| Crystal | Space group | System | Functional | Substitution energy [eV] |
|---|---|---|---|---|
| zirconium tungsten carbide ZrWC | P3m1 | Mn replacing Zr, 1 in 9 | PET-OMat-S (machine-learned potential) | 1.57 |
| Ca2NH | P-3m1 | O replacing N, 1 in 9 | SevenNet-l3i5 (machine-learned potential) | -3.85 |
| Li3PS4 | Fmm2 | Si replacing P, under -0.75% of biaxial strain in the (110) plane (on the ordered crystal's own axes), 1 in 4 | PBE | 0.08 |
| MnSi2O5 | C2/c | Ga substituting for Si (4-fold site), 1 in 8 | PBEsol | 3.12 |